DFT results

Crystal	Space group	Theory	Remark	Result
Mn3Ni	Pm-3m	PET-OMat-S (machine-learned potential)	-	GH 90.61 GPa; E_Hill 228.6 GPa; elastic tensor component C11 220.6 GPa; elastic tensor component C12 129.3 GPa; elastic tensor component C44 142.9 GPa; Poisson's ratio (Hill) 0.262
CrTiN₂	P3̄m1	PET-OMat-S (machine-learned potential)	-	GH 137.2 GPa; E_Hill 342.1 GPa; elastic tensor component C11 425.3 GPa; elastic tensor component C12 134.2 GPa; elastic tensor component C13 145.8 GPa; elastic tensor component C33 336.5 GPa
InLi₄H₄	I4/m	PET-OMat-S (machine-learned potential)	-	GH 23.72 GPa; E_Hill 58.51 GPa; elastic tensor component C11 54.75 GPa; elastic tensor component C12 26.48 GPa; elastic tensor component C13 24.71 GPa; elastic tensor component C33 69.46 GPa
Al₄CuRh	P4/mmm	PET-OMAD-S (machine-learned potential)	-	GH 51.42 GPa; E_Hill 133.6 GPa; elastic tensor component C11 191.6 GPa; elastic tensor component C12 39.26 GPa; elastic tensor component C13 85.00 GPa; elastic tensor component C33 212.3 GPa
VZr₂N₃	P6̄m2	PET-MAD-S 1.6 (machine-learned potential)	-	GH 147.5 GPa; E_Hill 366.2 GPa; elastic tensor component C11 435.5 GPa; elastic tensor component C12 106.8 GPa; elastic tensor component C13 114.2 GPa; elastic tensor component C33 607.7 GPa
Cd₈Ca₃	Im3̄m	MACE-MPA-0 (machine-learned potential)	-	GH 15.71 GPa; E_Hill 41.39 GPa; elastic tensor component C11 50.27 GPa; elastic tensor component C12 31.62 GPa; elastic tensor component C44 22.28 GPa; Poisson's ratio (Hill) 0.318
VTaN₂	P6̄	SevenNet-0 (machine-learned potential)	-	GH 24.26 GPa; E_Hill 70.38 GPa; elastic tensor component C11 245.9 GPa; elastic tensor component C12 236.1 GPa; elastic tensor component C13 187.5 GPa; elastic tensor component C33 451.5 GPa
Hg3S2Se	P3m1	Stillinger-Weber (force field)	-	GH 22.21 GPa; E_Hill 59.55 GPa; elastic tensor component C11 93.89 GPa; elastic tensor component C12 49.15 GPa; elastic tensor component C13 44.26 GPa; elastic tensor component C33 97.90 GPa
Sc2ZnO4	R3m	SevenNet-l3i5 (machine-learned potential)	-	GH 55.95 GPa; E_Hill 149.2 GPa; elastic tensor component C11 243.8 GPa; elastic tensor component C12 144.7 GPa; elastic tensor component C13 87.98 GPa; elastic tensor component C33 223.2 GPa
Al₂LaYO₆	P3̄m1	MACE-MPA-0+D3(BJ) (machine-learned potential)	-	GH 50.65 GPa; E_Hill 136.9 GPa; elastic tensor component C11 169.7 GPa; elastic tensor component C12 129.4 GPa; elastic tensor component C13 138.1 GPa; elastic tensor component C33 279.7 GPa
ZnSnTeSe	R3m	GGA-PBE	-	GH 18.23 GPa; E_Hill 46.22 GPa; Poisson's ratio (Hill) 0.268; longitudinal sound velocity vl (polycrystalline) 3.228 km s⁻¹; polycrystalline transverse sound velocity 1.817 km s⁻¹
Zn₃Mn	Pm3̄m	DFT-LDA	not the ground state; doubtful: differences from other cells or methods may come from unequal k-meshes, smearings or other settings	GH 63.61 GPa; E_Hill 162.1 GPa; elastic tensor component C11 172.5 GPa; elastic tensor component C12 93.14 GPa; elastic tensor component C44 87.25 GPa